Formula & Space group & System & Theory & Remark & Result \\
\hline
NiSi & Pmmn & - & MS1 & - & density of states within about 0.4 eV of the Fermi level 0.260 states/eV per atom \\
ordered Mg$_{0.25}$Hg$_{0.25}$Zn$_{0.5}$Se & No. 82 & - & DFT (LDA) & - & hole mass (harmonic mean over directions) 0.183 m_e \\
AuTa$_5$ & No. 65 & - & HSEsol & - & calculated band gap 0.00 eV \\
ScFeGa3 & Pm-3m & Zn substituting for Ga (10-fold site), 1 in 18 & PBEsol+DMFT & - & largest lasting moment of a d shell in the paramagnet 0.659 μB; largest instantaneous moment of a d shell 1.882 μB \\
CrAu2 & I4/mmm & neutral Au vacancy, 24-atom cell & DFT (r2SCAN) & - & mean outward shift of the defect site's first shell of neighbours -0.066 Å; largest shift of a host atom 0.115 Å \\
ordered Hf$_{0.5}$Ti$_{0.5}$Si$_{0.5}$Ge$_{0.5}$O$_4$ & No. 44 & - & DFT (LDA) & - & hole mass (harmonic mean over directions) 1.655 m_e \\
PtSnGe & No. 216 & - & DFT (LDA) & - & density of states within about 0.4 eV of the Fermi level 0.401 states/eV per atom \\
InSiTe$_3$ & No. 162 & 2D sheet, 1 layer & HSE06+D3 & - & calculated smallest direct gap 1.538 eV \\
ZnCu$_2$Au & No. 47 & (110) surface, 4.4 Å film & DFT (r2SCAN) & doubtful & work function 4.69 eV \\
Bi$_2$NiF$_8$ & - & 2D sheet & r²SCAN+rVV10 & - & ionization potential 7.76 eV \\
ordered W$_{0.5}$Mo$_{0.5}$SeTe & No. 8 & - & rVV10 & - & hole mass (harmonic mean over directions) 1.487 m_e; shear modulus (Hill average) 26.57 GPa; Young's modulus (Hill average) 66.07 GPa; Poisson's ratio (Hill average) 0.243 \\
YVO4 & C2/c & Nb substituting for Y, 1 in 4 & DFT (r2SCAN) & - & lattice constant a 7.000 Å; lattice constant b 11.00 Å; lattice constant c 4.956 Å; mean distance from the doped site to its 8 nearest neighbours 2.151 Å; change in volume per atom -4.215 % \\
InMg$_6$Ba$_2$ & No. 12 & (100) surface, 15.9 Å film & r²SCAN+D3(BJ) & doubtful & density of states within about 0.2 eV of the Fermi level 0.552 states/eV per atom \\
Sn$_4$TiSe$_{10}$ & - & 2D sheet & hybrid DFT (HSE06) & - & ionization potential 6.30 eV \\
Ga$_2$FeY$_8$ & No. 12 & (110) surface, 4.8 Å film & hybrid DFT (HSE06) & - & density of states within about 0.2 eV of the Fermi level 0.686 states/eV per atom \\
LaOH & No. 216 & - & OFR2 & - & calculated band gap 3.59 eV \\
MoVO$_5$ & No. 8 & (010) surface, 7.4 Å film & hybrid DFT (HSE06) & - & electron affinity 5.01 eV \\
SnSTe & No. 74 & - & DFT (r2SCAN) & - & volume 28.6 Å³ per atom \\
InSiO$_3$ & No. 162 & (11$\bar{2}$0) surface, 7.1 Å film & HISS & - & electron affinity 4.03 eV \\
FeRbCs$_2$F$_6$ & No. 225 & Mn on the Fe site (Mn$_\text{Fe}$), 1 in 4 & hybrid DFT (HSE06) & - & calculated gap between filled and empty levels 3.373 eV; net spin moment of the cell 19 μB; largest spin moment on one atom 4.271 μB \\
hexagonal YSi$_2$ & - & As on the Si site (As$_\text{Si}$), 1 in 24 & DFT (r2SCAN) & - & density of states within about 0.4 eV of the Fermi level 0.487 states/eV per atom \\
2H-GaAs & - & Ag on the Ga site (Ag$_\text{Ga}$), 1 in 18 & hybrid DFT (HSE06) & doubtful: it includes the strain energy of another functional's geometry & substitution energy 2.74 eV \\
SnZn$_4$Au$_3$Ba$_2$ & No. 21 & neutral antisite Zn on the Au sublattice (Zn$_\text{Au}$) (4-fold site), 30-atom cell, from the pure elements & DFT-PBEsol & - & defect formation energy 0.55 eV \\
ordered InTe$_{0.5}$S$_{0.5}$ & No. 160 & 2D sheet, 1 layer & TASK & doubtful & ionization potential 5.92 eV \\